Simulation summary

- BaCaZr2O6 [Cmmm]: PBE (remark: doubtful: it includes the strain energy of another functional's geometry) relative energy E$_{rel}$ vs. the P4/mmm (form 1) polymorph -17.46 meV atom⁻¹
- Cu3Au-type Cu$_{3}$Pd, relaxed from Pm-3m: LDA (remark: doubtful: it includes the strain energy of another functional's geometry) relative energy E$_{rel}$ vs. the P4/mmm (form 1) polymorph 4.82 meV atom⁻¹